Q: What does rev-vdW-DF2 give for NbCl₅ on the bare copper (111) surface (adsorbed as the whole molecule, 1.14 per square nanometre) (remark: the same calculation in r2SCAN+rVV10 missed its lab check)?
A: The adsorption energy (negative if bound) is -1.47 eV.

Task: estimate the r2SCAN+rVV10 result for polar Pca2₁ orthorhombic ZrO₂ ((001) film at -3% in-plane biaxial strain, single-domain switching, cross-plane oxygen motion through Pbcm) (remark: this method missed its lab check; real films switch at far lower fields).
Answer: intrinsic coercive field from the path's steepest slope (forward) 13.1 MV/cm and intrinsic coercive field from the path's steepest slope (backward) 13.1 MV/cm

Q: What does RPBE on r2SCAN geometries give for an Al atom occupying a N lattice site in ditantalum nitride in P-31m, trigonal (most favorable crystallographically distinct site) (remark: not checked against measurements)?
A: The solution energy (against bulk Al and N2) is 6.47 eV.

Task: estimate the ωB97M-V//PBE0-D3(BJ) result for the gas-phase reaction EtCpH → EtCp + H (EtCpH: 1-ethylcyclopentadiene) (remark: not checked against measurements).
Answer: reaction enthalpy at 298 K 335.3 kJ/mol

Task: estimate the ωB97X-D3(BJ) result for the reactant complex of the gas-phase ligand exchange CoCp2 + AlCl3 → CoCpCl + AlCpCl2 (multiplicity = 2).
Answer: Co-C distance (bond that the reaction breaks) 2.07 Å, Co-C Mayer bond order (bond that the reaction breaks) 2.06, Al-Cl distance (bond that the reaction breaks) 2.11 Å, Al-Cl Mayer bond order (bond that the reaction breaks) 1.14, Co-Cl distance (bond that the reaction forms) 4.98 Å and Co-Cl Mayer bond order (bond that the reaction forms) 0.00

Task: estimate the DD-r2SCAN result for a C atom occupying a La lattice site in hexagonal lanthanum oxide in P-3m1, trigonal (ground-state configuration in each charge state) (remark: the same atoms are lower as another defect; the supercell may bias an open shell's anisotropy; not checked against measurements).
Answer: lowest principal value of the elastic dipole (positive if it expands the crystal) (charge -3, Fermi level at the valence band top) 14.0 eV, middle principal value of the elastic dipole (positive if it expands the crystal) (charge -3, Fermi level at the valence band top) 18.8 eV and highest principal value of the elastic dipole (positive if it expands the crystal) (charge -3, Fermi level at the valence band top) 23.4 eV

Task: estimate the r2SCAN with HSE06 band edges + a polaron self-interaction correction result for Y on Al's site in α-AlF3 in R-3c.
Answer: zero phonon line (electron capture at charge +1) 8.60 eV, relaxation energy (electron capture at charge +1) 2.48 eV, mean phonon energy (electron capture at charge +1) 62 meV, lower bound on the Huang Rhys factor (electron capture at charge +1) 39.8, classical barrier to nonradiative capture (electron capture at charge +1) 3.77 eV and emission width at 300 K (electron capture at charge +1) 1.01 eV

Task: estimate the r²SCAN result for V_O near the m-HfO₂(001)/a-SiO₂ interface (1.5 Å into the monoclinic HfO2 from interface 1, total charge 0, reaction: the O vacancy + H2 → 2 H on its cations) (remark: one path at one site in one model; the H2 is bound to the site; the start was held apart, and is no minimum; a doubtful saddle; no saddle lies above both ends; only H's modes are counted; not checked against measurements).
Answer: zero-point correction to the forward barrier (with hydrogen) 0.000 eV, zero-point correction to the forward barrier (with deuterium) 0.000 eV, zero-point correction to the reverse barrier (with hydrogen) 0.048 eV, zero-point correction to the reverse barrier (with deuterium) 0.034 eV, zero-point correction to the reaction energy (with hydrogen) -0.048 eV and zero-point correction to the reaction energy (with deuterium) -0.034 eV

Task: estimate the ωB97X-D3(BJ) result for the product complex of the gas-phase ligand exchange Pt(acac)2 + Al(CH3)3 → Pt(acac)(CH3) + Al(acac)(CH3)2 (singlet; acac: acetylacetonate).
Answer: Al-O distance (bond that the reaction forms) 1.82 Å and Al-O Mayer bond order (bond that the reaction forms) 1.52

Q: What does HSE06 ΔSCF on r2SCAN+rVV10 geometries give for a C atom (bonded to H, O and 2 C; one of 4 alike) of intact adsorbed Hf(OiPr)4 on (0001)-oriented β-Si₃N₄ with surface concentrations of 6.0 × 10¹⁴ NH₂/cm² and 6.0 × 10¹⁴ NH/cm² (coverage = 0.67/nm2) (remark: not checked against measurements)?
A: The core-level C 1s binding-energy shift (relative to C bonded to H, O and 2 C in gaseous Hf(OiPr)4) is -1.33 eV.

Q: What does binary-encounter-Bethe (BEB) theory on Hartree-Fock orbitals with an ωB97M-V threshold give for gaseous HfEtCl (name: chloro(ethyl)hafnium) (remark: not checked against measurements; Hartree-Fock's electronic state may differ from DFT's; the spin-orbit correction may lower a closed shell slightly too much)?
A: The total electron-impact ionization cross section at 8 eV is 0.310 Å², the total electron-impact ionization cross section at 10 eV is 1.12 Å², the total electron-impact ionization cross section at 12 eV is 1.99 Å², the total electron-impact ionization cross section at 15 eV is 3.71 Å², the total electron-impact ionization cross section at 20 eV is 6.94 Å² and the total electron-impact ionization cross section at 30 eV is 10.9 Å².

Task: estimate the r2SCAN ΔSCF result for a Hf atom (bonded to 6 O at 1.98 to 2.40 Å and 1 N at 2.51 Å; 3.7 Å from the defect's centre; 2.7 Å into the monoclinic HfO2(010) from the electrode's outer plane) at Ti on Hf's site (3.3 Å into the monoclinic HfO2(010) from the electrode's outer plane) in a stack of TiN(001)/m-HfO₂(010)/TiN(001) stack (remark: atoms' shifts narrowly missed their lab check; one small model of the interface; the stack has a lower, rebuilt form; includes a wider rearrangement of the stack; without the defect, a final state screened by an electron from the metal, up to 1 eV under the poorly screened one; a final state screened by an electron from the metal, up to 1 eV under the poorly screened one; the frozen core made Hf's shifts 21% too large in test molecules).
Answer: core-level Hf 4f binding-energy shift (relative to the same atom without the defect) 0.52 eV

Q: What does transition-state theory on optB88-vdW//r2SCAN+rVV10 give for ethanol adsorbed on Cu₂O(100) with a bridging OH density of 5.6 nm⁻², as a model of the native oxide on Cu (A = 1.43 nm² per cell) (remark: not checked against measurements)?
A: The Arrhenius activation energy of molecular desorption (250 °C) is 0.66 eV, the log10 of the rate constant of molecular desorption in s⁻¹ (150 °C) is 8.7, the log10 of the rate constant of molecular desorption in s⁻¹ (250 °C) is 10.2, the log10 of the rate constant of molecular desorption in s⁻¹ (350 °C) is 11.2 and the log10 of the rate constant of molecular desorption in s⁻¹ (450 °C) is 12.0.

Task: estimate the DD-RSH-CAM result for a Re atom occupying a Ti lattice site in anatase titanium dioxide in I4₁/amd, tetragonal.
Answer: zero phonon line (hole capture at charge +2) 2.63 eV, relaxation energy (hole capture at charge +2) 1.17 eV, mean phonon energy (hole capture at charge +2) 85 meV, lower bound on the Huang Rhys factor (hole capture at charge +2) 13.8, classical barrier to nonradiative capture (hole capture at charge +2) 0.45 eV and emission peak if radiative (hole capture at charge +2) 1.45 eV

Q: What does r2SCAN+rVV10//rev-vdW-DF2 give for the reaction Ta(CH3)2Cl* → Ta(CH3)Cl* + CH3* on Al-terminated Al3Ta(110) (remark: this method puts whole depositions too far uphill)?
A: The reaction energy (each species adsorbed separately) is 0.26 eV.

Task: estimate the r2SCAN+rVV10//rev-vdW-DF2 result for the reaction SiH3N(CH3)2* → N(CH3)2* + SiH3* on W(110) (remark: the same calculation in rev-vdW-DF2 missed its lab check; it probably has a faster way to split).
Answer: activation barrier from the adsorbed reactant 0.51 eV and energy of the transition state relative to the gas-phase reactant -3.26 eV

Task: estimate the r2SCAN + Boltzmann transport result for Mo₂CoB₂ in Immm, orthorhombic (remark: this method missed its lab check).
Answer: phonon-limited resistivity at 295 K (along a) 20.3 μΩ cm, phonon-limited resistivity at 295 K (along b) 15.9 μΩ cm, phonon-limited resistivity at 295 K (along c) 26.9 μΩ cm and phonon-limited resistivity at 295 K (averaged over directions) 20.1 μΩ cm

Q: What does PW6B95-D3(BJ)//ωB97X-D3(BJ) give for the gas-phase addition MoO2(acac)2 + H2 → MoH(O)(acac)2(OH) (acac: acetylacetonate) (remark: not checked against measurements)?
A: The activation enthalpy at 298 K (from separated reactants, singlet path) is 211.7 kJ/mol.

Task: estimate the ωB97M-V//ωB97X-D3(BJ) result for the gas-phase dissociative ionization e⁻ + Hf(OMe) → Hf⁺ + OCH3 + 2 e⁻ (remark: not checked against measurements; spin-contaminated; an atom's spin-orbit lowering may be too small).
Answer: thermochemical threshold energy at 0 K 11.60 eV

Task: estimate the HSE06 ΔSCF on r2SCAN geometries result for a W atom occupying an In lattice site paired with the F interstitial in IGZO in P2/m, monoclinic (Ga and Zn ordered in rows, charge +2, on the In site with 6 O at 2.17 to 2.23 Å, atom: W with 6 O at 1.75 to 2.09 Å, part of the defect) (remark: such values missed their lab check, which had only other elements).
Answer: core-level W 4f binding-energy shift (relative to W on Ga's site at charge +3) -0.78 eV

Task: estimate the r2SCAN-D4//ωB97X-D3(BJ) result for gas-phase dissociative attachment (e + NiCl(NH₂) → NH₂ + NiCl⁻) (remark: not checked against measurements; a ground state's spin is unsure).
Answer: thermochemical threshold energy at 0 K 1.80 eV

Task: estimate the HSE result for a Li atom occupying a Ga lattice site in gallium nitride (charge +1, spin 3/2, about Cs symmetry, nucleus: Ga with 4 N at 1.93 to 1.96 Å, 1.96 Å from the atom with the most spin, mean of 2 alike) (remark: a lower, rearranged state exists; the ground state is unsure).
Answer: quadrupole coupling eQVzz/h of ⁶⁹Ga 15.2 MHz, field-gradient asymmetry η 0.10, net spin on the atom (in its Voronoi cell) -0.006 electrons, net s spin on the atom (in its PAW sphere) -0.006 electrons, net p spin on the atom (in its PAW sphere) -0.010 electrons and net d spin on the atom (in its PAW sphere) 0.010 electrons

Task: estimate the r2SCAN+rVV10 result for BuNH2 adsorbed on hydroxylated monoclinic HfO2(-111), with 2.3 terminal OH and 2.3 bridging OH per nm² (adsorbed as the whole molecule, 0.76 per square nanometre).
Answer: net Bader charge on the adsorbate 0.07 e and vacuum level shift on adsorption -0.57 eV

Task: estimate the rev-vdW-DF2 result for the surface step CH₂C(CH)O* + O* → CH₂C(C)O* + OH* on the (111) face of rhodium.
Answer: C-H distance in the transition state (breaking bond) 1.42 Å, H-O distance in the transition state (forming bond) 1.26 Å, magnitude of the transition state's imaginary frequency (rigid slab) 1685 cm-1, net Bader charge on the adsorbate in the transition state -1.20 e and zero-point correction to the forward barrier -0.15 eV